Al₂BP₃ (Imm2) by PBEsol → bulk modulus 104 GPa
Ti₂RhCu (P4mm) by PBEsol → bulk modulus 166 GPa